Ir(111) (clean), band of the bend of CH bonded to two C and Co (the 6th highest in wavenumber of 6 such; 4 modes per cell) at the reacting site after the step CoCp(CO)2 → Co(C5H5)(CO)* + CO*, simulation cell of 1.0 nm² by r²SCAN+rVV10 (remark: such values missed their lab check in r2SCAN+rVV10; the product may have lower forms) -> lowest harmonic frequency in the band 833 1/cm, upper end of the band's harmonic frequency range 879 1/cm
OH-terminated α-Al2O3(0001) with 15.3 bridging OH nm⁻², band of the bend of OH bonded to two Al and Hf (the higher in wavenumber of 2 such; 2 modes per cell) at the reacting site after the step O-H* + HfBr4 → O-HfBr3* + HBr, simulation cell of 1.4 nm² by r²SCAN+rVV10 (remark: such values missed their lab check in r2SCAN+rVV10; the product may have lower forms) -> lowest harmonic frequency in the band 1105 1/cm, upper end of the band's harmonic frequency range 1114 1/cm
β-Si3N4(0001) functionalized with NH2 at 6.0/nm² and NH at 6.0/nm², band of the scissor of NH2 bonded to Si (2 modes per cell) at the reacting site after the step N-H* + SiPh(OMe)3 → N-SiPh(OMe)2* + MeOH, simulation cell of 1.5 nm² by r²SCAN+rVV10 (remark: such values missed their lab check in r2SCAN+rVV10; the product may have lower forms) -> lowest harmonic frequency in the band 1522 1/cm, upper end of the band's harmonic frequency range 1528 1/cm
bare Ru(0001), band of the bend of CH bonded to two C, Pt and Ru (mixed with the C-C stretch of CH bonded to two C, Pt and Ru; the 5th highest in wavenumber of 8 such; 2 modes per cell) at the reacting site after the step Pt(MeCp)Me3 → C9H15Pt* + H* (Pt(MeCp)Me3 dissociates at a C-H bond of the ring's methyl), 1.0 nm² cell by r²SCAN+rVV10 (remark: such values missed their lab check in r2SCAN+rVV10; the product may have lower forms) -> lowest harmonic frequency in the band 1001 1/cm, upper end of the band's harmonic frequency range 1022 1/cm
hydroxylated α-cristobalite SiO2(101) (single silanols, 4.9 OH/nm²), band of the antisymmetric Hf-Cl stretch of Cl bonded to Hf (mixed with the skeletal bend at Hf bonded to two Cl and three O; 2 modes per cell) at the reacting site after the step O-HfCl3* + iPrOH → O-HfCl2(OiPr)* + HCl (earlier: HfCl4 binds at O-H and loses Cl as HCl), simulation cell of 1.6 nm² by r²SCAN+rVV10 (remark: such values missed their lab check in r2SCAN+rVV10; the product may have lower forms; less sure, as it couples to atoms that were held) -> lowest harmonic frequency in the band 338 1/cm, upper end of the band's harmonic frequency range 346 1/cm
Ge(111), with one Cl on each top Ge atom, band of the Ge-Cl stretch of Cl bonded to Ge (9 modes per cell), 1.2 nm² cell by r²SCAN+rVV10 -> lowest harmonic frequency in the band 401 1/cm, upper end of the band's harmonic frequency range 435 1/cm
amorphous InGaZnO4 with 6.9 OH/nm², band of the umbrella of CH3 bonded to Sn (2 modes per cell) at the reacting site after the step O-SnMe3* + H2O → O-SnMe2(OH)* + CH4 (earlier: SnMe4 binds at O-H and loses Me as CH4), simulation cell of 1.2 nm² by r²SCAN+rVV10 (remark: such values missed their lab check in r2SCAN+rVV10; one small patch, and a learned potential made the glass; the product may have lower forms) -> lowest harmonic frequency in the band 1197 1/cm, upper end of the band's harmonic frequency range 1202 1/cm
4H-SiC(0001), with one OH on each top Si atom, band of the O-H stretch of hydrogen-bonded OH bonded to Si (11 modes per cell) at the reacting site before the step O-H* + HfCl4 → O-HfCl3* + HCl, 1.0 nm² cell by r²SCAN+rVV10 (remark: an idealized termination) -> lowest harmonic frequency in the band 3634 1/cm, upper end of the band's harmonic frequency range 3663 1/cm, ω_harm for an E-field along the surface normal 3637 1/cm, harmonic vibrational wavenumber for polarisation in the surface plane 3642 1/cm